DFT results

## GaIn₂As₃ (I4̄m2, tetragonal), (100) surface plane, 4.2 Å thin film
DFT-LDA results
ionization potential (IP): 5.13 eV

## AlGaO₃ (R3c, rhombohedral), (112̄0) surface plane, 4.9 Å thin film
vdW-DF results
ionization potential (IP): 6.91 eV

## ferroelectric lithium niobate, (112̄0) surface plane, 5.2 Å thin film
DFT (PBE) results
ionization potential (IP): 6.74 eV

## hafnium titanate (HfTiO₄) (P2₁/m, monoclinic), (010) surface plane, 5.5 Å thin film
DFT (PBEsol) results
ionization potential (IP): 7.39 eV

## Bi₃SbSe₃Te₃ (Cm, monoclinic), ultrathin sheet, 1 layer thick
DFT-LDA results
ionization potential (IP): 5.49 eV

## Ga₃Al₃As₄Sb₂ (Cm, monoclinic), (010) surface plane, 18.8 Å thin film
RPBE results
ionization potential (IP): 4.60 eV

## Al2NP (P3m1), (11-20) surface, 8.7 Å film
LAK results
ionization potential (IP): 5.37 eV

## Zn₂SSe (P6₃mc, hexagonal), (101̄0) surface plane, 10.3 Å thin film
PBEsol+D3(BJ) results
ionization potential (IP): 5.61 eV

## Al₅PAs₄ (Imm2, orthorhombic), (100) surface plane, 6.0 Å thin film
DFT (PBE) results
ionization potential (IP): 5.37 eV

## MoWO₆ (Pm, monoclinic), ultrathin sheet, 1 layer thick
rVV10 results
remark: doubtful
ionization potential (IP): 8.82 eV

## Al2PAs (R3m), (11-20) surface, 9.9 Å film
DFT-LDA results
ionization potential (IP): 5.57 eV

## ZnMg₃O₄ (P4/mmm, tetragonal), (110) surface plane, 4.2 Å thin film
DFT (PBE) results
ionization potential (IP): 4.93 eV

## phenacite-type germanium nitride, (0001) surface plane, 7.7 Å thin film
HSE06@PBE results
ionization potential (IP): 6.79 eV

## CsKSe (F-43m), (110) surface, 14.2 Å film
DFT (PBEsol) results
ionization potential (IP): 3.37 eV

## ilmenite cadmium titanate (R3̄, rhombohedral), (101̄1) surface plane, 4.3 Å thin film
DFT (r2SCAN) results
ionization potential (IP): 6.06 eV

## lead metavanadate (PbV₂O₆) (C2/m, monoclinic), ultrathin sheet, 1 layer thick
DFT-LDA results
ionization potential (IP): 7.80 eV

## Na3As-type lithium phosphide, (101̄0) surface plane, 14.6 Å thin film
DFT (PBEsol) results
ionization potential (IP): 3.86 eV

## Ga₂NAs (P3m1, trigonal), (112̄0) surface plane, 3.6 Å thin film
PBE+D3(BJ) results
ionization potential (IP): 5.27 eV

## Sc2InN3 (I4/mmm), (110) surface, 4.6 Å film
DFT (PBE) results
ionization potential (IP): 4.01 eV

## Zn₂MgO₃ (Imm2, orthorhombic), (010) surface plane, 19.4 Å thin film
HSE06@PBE results
ionization potential (IP): 7.67 eV

## 2H-aluminum phosphide, (112̄0) surface plane, 5.8 Å thin film
DFT (PBEsol) results
ionization potential (IP): 5.79 eV

## hafnium oxide (HfO₂) (P3̄m1, trigonal), ultrathin sheet, 3L
HSE06@PBE results
ionization potential (IP): 9.05 eV

## ZnCdSeTe (P3m1, trigonal), (112̄0) surface plane, 4.3 Å thin film
PBE+D3(BJ) results
ionization potential (IP): 5.61 eV

## TiSc₂SiO₇ (Cm, monoclinic), (010) surface plane, 8.8 Å thin film
DFT (PBE) results
ionization potential (IP): 6.37 eV

## CuPt-ordered InGaSb2 (R3m), (11-20) surface, 6.8 Å film
PBE+D3 results
ionization potential (IP): 4.63 eV

## GaInSSe (R3m, rhombohedral), ultrathin sheet, 3L
rSCAN results
remark: doubtful
ionization potential (IP): 6.49 eV

## Zn₂MgTe₃, film with its surfaces parallel to the (100) planes, thickness ≈ 11 Å, indexed as {110} in the underlying cubic cell
DFT (PBEsol) results
ionization potential (IP): 5.37 eV

## zinc-blende GaN (F-43m), (110) surface, 9.6 Å film
DFT (PBE) results
ionization potential (IP): 5.76 eV
lab value: GaN (P63mc): ionisation energy 7.5 eV (p-type; sum of electron affinity and band gap)

## cadmium metaarsenate (CdAs₂O₆) (P3̄1m, trigonal), (112̄0) surface plane, 4.9 Å thin film
DFT (PBE) results
ionization potential (IP): 7.63 eV

## wurtzite magnesium telluride (P6₃mc, hexagonal), (101̄0) surface plane, 7.9 Å thin film
DFT (PBEsol) results
ionization potential (IP): 5.90 eV

## chalcopyrite-type CuPN₂, (110) surface plane, 4.6 Å thin film
DFT (r2SCAN) results
ionization potential (IP): 5.60 eV

## α-cristobalite silica, (001) surface plane, 8.9 Å thin film
r2SCAN+D4 results
ionization potential (IP): 8.47 eV
lab value: SiO2 (amorphous): ionisation energy 9.4 eV